* SrPtGe<sub>2</sub> [No. 63]: r2SCAN meta-GGA unscreened plasma energy of free electrons 4.62 eV, least unscreened plasma energy over polarisations 2.69 eV, lowest plasmon 13.17 eV, plasmonic quality −ε1/ε2 at 633 nm 0.08, sunlight absorbed by an opaque piece 44 %, daylight through a 10 nm film 37 %
* Sc<sub>3</sub>Ag<sub>2</sub>Au [No. 123]: r2SCAN meta-GGA unscreened plasma energy of free electrons 5.22 eV, least unscreened plasma energy over polarisations 4.83 eV, lowest plasmon 11.18 eV, plasmonic quality −ε1/ε2 at 633 nm 0.46, sunlight absorbed by an opaque piece 41 %, daylight through a 10 nm film 56 %
* LaPdZn<sub>4</sub> [No. 51]: r2SCAN meta-GGA unscreened plasma energy of free electrons 4.21 eV, least unscreened plasma energy over polarisations 3.60 eV, lowest plasmon 11.94 eV, plasmonic quality −ε1/ε2 at 633 nm 0.36, sunlight absorbed by an opaque piece 35 %, daylight through a 10 nm film 25 %
* ScMoB<sub>4</sub> [No. 191]: r2SCAN meta-GGA unscreened plasma energy of free electrons 5.71 eV, least unscreened plasma energy over polarisations 4.89 eV, lowest plasmon 22.15 eV, sunlight absorbed by an opaque piece 40 %, daylight through a 10 nm film 20 %, width of hyperbolic range 0.00 eV
* LaNiCu<sub>2</sub> [No. 160]: r2SCAN meta-GGA unscreened plasma energy of free electrons 3.77 eV, least unscreened plasma energy over polarisations 2.58 eV, lowest plasmon 8.92 eV, plasmonic quality −ε1/ε2 at 633 nm 0.33, sunlight absorbed by an opaque piece 38 %, daylight through a 10 nm film 28 %
* La2RhPt3As4 [P-4m2]: r2SCAN meta-GGA unscreened plasma energy of free electrons 3.50 eV, least unscreened plasma energy over polarisations 2.78 eV, lowest plasmon 13.63 eV, sunlight absorbed by an opaque piece 48 %, daylight through a 10 nm film 28 %, width of hyperbolic range 0.00 eV
* Ca2AgBi [P4/mmm]: r²SCAN+rVV10 unscreened plasma energy of free electrons 3.29 eV, least unscreened plasma energy over polarisations 2.61 eV, lowest plasmon 11.03 eV, plasmonic quality −ε1/ε2 at 633 nm 0.13, sunlight absorbed by an opaque piece 47 %, daylight through a 10 nm film 36 %
* LiNi<sub>3</sub>Ge [No. 63]: r2SCAN meta-GGA unscreened plasma energy of free electrons 4.77 eV, least unscreened plasma energy over polarisations 4.14 eV, lowest plasmon 17.14 eV, plasmonic quality −ε1/ε2 at 633 nm 0.38, sunlight absorbed by an opaque piece 36 %, daylight through a 10 nm film 28 %
* Pd<sub>5</sub>AuH<sub>4</sub> [No. 12]: r2SCAN meta-GGA unscreened plasma energy of free electrons 5.09 eV, least unscreened plasma energy over polarisations 4.25 eV, plasmonic quality −ε1/ε2 at 633 nm 0.38, sunlight absorbed by an opaque piece 37 %, daylight through a 10 nm film 29 %, width of hyperbolic range 0.00 eV
* SmFeB<sub>4</sub> [No. 55]: r2SCAN meta-GGA unscreened plasma energy of free electrons 2.24 eV, least unscreened plasma energy over polarisations 1.95 eV, lowest plasmon 18.61 eV, sunlight absorbed by an opaque piece 52 %, daylight through a 10 nm film 31 %, width of hyperbolic range 0.00 eV
* LaCuZn<sub>2</sub>Al [No. 44]: r2SCAN meta-GGA unscreened plasma energy of free electrons 4.86 eV, least unscreened plasma energy over polarisations 4.23 eV, lowest plasmon 12.89 eV, plasmonic quality −ε1/ε2 at 633 nm 0.09, sunlight absorbed by an opaque piece 37 %, daylight through a 10 nm film 26 %
* Ni<sub>2</sub>RhPd [No. 139]: r2SCAN meta-GGA unscreened plasma energy of free electrons 6.33 eV, least unscreened plasma energy over polarisations 5.80 eV, plasmonic quality −ε1/ε2 at 633 nm 0.78, sunlight absorbed by an opaque piece 25 %, daylight through a 10 nm film 17 %, width of hyperbolic range 0.00 eV